First-principles data

DFT-r2SCAN run on polar orthorhombic (Pca21) ZrO2 with Bi on 6.25% of the cation sites and compensating vacancies on 1.56% of the O sites, stress-free, one quasi-random Zr30Bi2O63 cell (remark: not checked against measurements) finished: tr(ε_∞)/3 = 5.12
DFT-r2SCAN run on InGaZnO4 with an amorphous structure, Ga atom (bonded to 5 O; 2.61 Å from the defect) at an O vacancy holding two H (charge +2; as one H on metal and a hydroxyl; the missing O was bonded to 2 In, 1 Ga and 1 Zn; nearest metals Ga at 2.0 Å, In at 2.2 Å, Zn at 2.5 Å, In at 2.5 Å and Zn at 3.2 Å) (remark: such values missed their lab check; a learned potential made the glass) finished: ⁷¹Ga QCC (C_Q) = 16.0 MHz, quadrupolar asymmetry = 0.82
ωB97M-V//r2SCAN+rVV10 run on pristine α-Al2O3(0001), reaction Al* + HCOOH(g) → Al(HCOO)* + H* (on O) at a top Al atom (originally bonded to 3 O), cell area 1.37 nm² (remark: not checked against measurements) finished: reaction energy of ligand uptake = -2.47 eV
LDA + Kubo-Greenwood on PBEsol geometries run on tantalum metal in Im-3m, randomly located oxygen interstitial defects (O_i), N_defects/N_sites = 12.0/100, static ions, directional average (remark: not checked against measurements) finished: residual electrical resistivity = 63.3 μΩ cm, ratio of residual resistivity ρ_0 to defect content = 5.3 μΩ cm per % of sites
DFT-HSE06 run on m-zirconium oxide, Ru_Zr, spin magnetic moments of 0 and 1 μB in charge states -2 and -3, respectively (remark: a lower electronic state was found; one charge is never the lowest (negative U); from an extrapolated curve; such values missed their lab check) finished: relaxation energy in charge state -3, from the equilibrium geometry of charge state -2 = 2.12 eV
rev-vdW-DF2 run on H transfer from adsorbed CH2CH to the Si/Ti-terminated C54-TiSi2(131) surface (unit cell with a < b < c) to give CH2C* and H* (remark: this method missed its lab check) finished: activation energy from the adsorbed reactant = 0.75 eV
optB88-vdW//r2SCAN+rVV10 run on amorphous WO3 with 4.1 OH/nm² (model of the native oxide on W), reaction O-[C5H13O2Si]* + Ru(EtCp)2 → O-Ru(EtCp)* + [C5H13O2Si]EtCp (Ru(EtCp)2 = bis(ethylcyclopentadienyl)ruthenium) at a full inhibitor layer of trimethoxy(propyl)silane (bound by Si(nPr)(OMe)3 + H* → SiC5H13O2* + CH4O; 2.0 per nm²), supercell area of 1.46 nm² (remark: not checked against measurements; a structure isn't fully relaxed; from a constrained structure, not a true saddle; one patch of a glass that a learned potential made) finished: saddle-point energy relative to the isolated reactants = 4.76 eV, activation energy E_a referenced to the adsorbed state = 5.85 eV
r2SCAN ΔSCF run on beta-gallia, Au_Ga, charge 0, on the Ga site with 6 O at 1.94 to 2.07 Å, atom: Au with 6 O at 2.00 to 2.49 Å, part of the defect (remark: such values missed their lab check, which had only other elements; the frozen core may make Au's shifts too large; less sure, as charge may have moved towards the hole) finished: Au 4f core-level binding energy shift relative to substitutional Au on the Ga site in charge state -2 = 2.92 eV, final-state component of the Au 4f CLS (vs. Au_Ga with q = -2) = -0.30 eV
rev-vdW-DF2 on r2SCAN+rVV10 geometries run on one Ca atom on defect-free freestanding single-layer 1H-WS2 (remark: the same calculation in r2SCAN+rVV10 missed its lab check) finished: E_b at the lowest-energy site, relative to the free atom (positive = bound) = 0.86 eV, transition-state energy relative to the isolated atom, for passage through the sheet = 6.36 eV
r2SCAN on r2SCAN+rVV10 geometries run on pristine iridium (111) substrate, Cl atom (bonded to Al, and to Ir of the surface; one of 2 alike) of intact adsorbed AlCl3, surface coverage 0.98 nm⁻² finished: ground-state q_Bader(Cl) = -0.62 e, net Bader charge of the core-ionized chlorine atom, core-hole charge included = -0.06 e, Bader electron gain ΔN of the adsorbate in response to core ionization (overestimates the transferred charge) = 0.52
LAK on r2SCAN geometries run on non-crystalline In–Ga–Zn oxide with [In]:[Ga]:[Zn] = 4:2:3, In atom (neighbours O at 2.12, 2.16, 2.19, 2.20, 2.30 and 2.60 Å; nearest metal In at 3.33 Å; 6.97 Å from the defect) at an O vacancy (charge +1; the missing O was bonded to 2 In and 2 Zn; nearest metals In at 2.0 Å, Zn at 2.2 Å, Zn at 2.6 Å, In at 3.2 Å and In at 3.5 Å) (remark: not checked against measurements; a learned potential made the glass; it may ionize in a larger cell; the isotropic part lacks core polarization; this form is never the stable one in HSE06) finished: ¹¹⁵In Fermi contact hyperfine coupling = 147 MHz, ¹¹⁵In hyperfine coupling tensor principal component (smallest in magnitude) = 145 MHz, ¹¹⁵In hyperfine interaction along the principal axis of second-strongest coupling = 146 MHz, ¹¹⁵In hyperfine coupling tensor principal component (largest in magnitude) = 150 MHz
r2SCAN+rVV10 run on methylated a-SiO2 (SiOCH model) with 2.8 Si-CH3 and 1.4 OH per nm², reaction CF3C2H4SH → C3H4F3S* + H* (by S-H scission, opening one of the surface's Si-O bonds), supercell area of 1.45 nm² (remark: not checked against measurements; one patch of a glass that a learned potential made; the slab may have a lower form) finished: reaction energy from the separated reactants to the adsorbed products = 0.21 eV